Simulation summary

hybrid DFT (HSE06) gives O interstitial near SiO2 on both polar faces of Al0.25Ga0.75N (0.5 Å into the amorphous SiO2 from interface 2, the N face, (000-1), of Al0.25Ga0.75N against SiO2, bonded to 2 Si at charge 0, bonded to 1 Ga + 1 Si at charge -2) (remark: one site in one model; the defect moves or rebonds away from this site; not converged with the cell's size; an unsure charge correction; its depth differs with its charge; this method missed its lab check) a trap energy E_T − E_V for the 0/-2 transition, with respect to the Al0.25Ga0.75N valence band of 2.61 eV, a (0/-2) charge transition level below the CBM of Al0.25Ga0.75N of 1.11 eV, a thermodynamic charge-state transition energy (0/-2) measured from the valence band top of amorphous SiO2 of 3.46 eV and an energy from the 0/-2 transition level up to the amorphous SiO2 CBM of 4.01 eV. PBEsol ΔSCF on r2SCAN+rVV10 geometries predicts that an Al atom (in AlCl2; bonded to 2 Cl, and to 3 O of the surface) of the adsorbed product of the step O-H* + AlCl3 → O-AlCl2* + HCl on (001)-oriented monoclinic ZrO2 after surface hydroxylation (7.5 × 10¹⁴ OH/cm² in bridging sites) (coverage 0.93 per nm²) (remark: not checked against measurements; the product may have lower forms) has a XPS chemical shift of Al 2p3/2 vs. Al bonded to 3 Cl in AlCl3(g) of -3.49 eV. PBEsol ΔSCF on r2SCAN+rVV10 geometries predicts that a surface Pd atom (bonded to 9 Pd, and to Xe of the adsorbate; level with the adsorbate-free surface's top heavy atom) beside reacted XeF2 (split into Xe (on Pd) and 2 × F (on Pd)) on adsorbate-free Pd(111) (coverage 0.95 per nm²) (remark: its lab check passed, but had no case like this; other products may be lower) has a Pd 3d5/2 BE (vs. E_F, one-point calibration to experiment) of 334.90 eV and a Pd 3d5/2 core-level shift with respect to the substrate line of -0.19 eV. HSE06 ΔSCF on r2SCAN geometries gives arsenic on the tellurium site in zincblende CdTe (charge -1, atom: Te with 4 Cd at 2.82 to 2.89 Å, 4.6 Å from the defect) (remark: such values missed their lab check, which had only other elements) a ΔBE(Te 3d) vs. defect-free bulk of -0.31 eV. r2SCAN ΔSCF on r2SCAN+rVV10 geometries predicts that a Hf atom (in C8H25HfN4; bonded to 4 N, and to O and N of the surface) of reacted Hf(NMe2)4 (turned into C8H25HfN4 (with H from the slab, on N and O)) on aminated m-HfO2(001) surface with bridging NH2 and bridging OH coverages of 3.8 and 3.8 nm⁻², respectively (coverage 0.95 per nm²) (remark: not checked against measurements; the surface is metastable, as it has a lower form; other products may be lower; less sure for a transition metal in a compound) has a Hf 4f7/2 binding energy shift relative to Hf bonded to 4 N in gas-phase Hf(NMe2)4 of -0.18 eV, a ΔE_IS(Hf 4f7/2) relative to Hf bonded to 4 N in gaseous Hf(NMe2)4 of 0.73 eV and a final-state part of the Hf 4f7/2 CLS vs. Hf bonded to 4 N in gas-phase TDMAH of -0.91 eV. PBEsol on r2SCAN+rVV10 geometries gives a polar Pca2_1 Hf0.5Zr0.5O2(001) slab between the (110) faces of two tungsten electrodes shorted together (8 cation planes thick, ordered alloy, bcc W strained to fit the film, abrupt single-domain model, polarization counted from cubic fluorite, with Ti in place of the metal of the electrode's first plane at its top interface, at the bottom electrode) (remark: the same calculation in r2SCAN+rVV10 missed its lab check; a band edge is near the Fermi level in r2SCAN+rVV10, so carriers may spill into the film; electrons in the film probably pin an interface's barrier; includes any change in the interface's bonding) a change in electron Schottky barrier height on polarization reversal (P away from minus toward the electrode) of -0.64 eV. r2SCAN-D4/SMD//B3LYP-D4 predicts that OH⁻-induced splitting of MoO2(OH)-OMoO2OH (MoO3 model cluster) at its Mo–O bond under aqueous conditions (6 further explicit waters, etchant at 1 mol/L, hydrolysis) (remark: this method missed its lab check; includes the metal's uptake of water; the metal may hold too few waters; forms with a further bridge, which can be much lower, were left out) has a relative Gibbs energy of the pre-reactive complex (25 °C, separated reactants as zero) of -107.5 kJ mol⁻¹, a ΔG‡ (Mo–O cleavage, 25 °C, vs. separated reactants) of -79.8 kJ mol⁻¹ and a Gibbs energy ΔG of the post-reactive complex relative to the reactants at infinite separation (25 °C) of -100.6 kJ mol⁻¹. r2SCAN+rVV10 gives the band of the C-C stretch of CH3 bonded to C (mixed with the rock of CH3 bonded to C; bend of CH bonded to two C and Ru; the lower in wavenumber of 2 such; one mode per cell) at the reacting site after the step Si-H* + Ru(EtCp)(dmpd) → Si-Ru(EtCp)* + Hdmpd (dmpd = 2,4-dimethylpentadienyl) on hydrogen-terminated silicon (100)-(2×1) with one hydrogen atom at each end of every dimer (1.2 nm² cell) (remark: the product may have lower forms) a harmonic normal-mode frequency of 988 cm⁻¹ and a harmonic wavenumber after deuteration (H → D) of 763 cm⁻¹.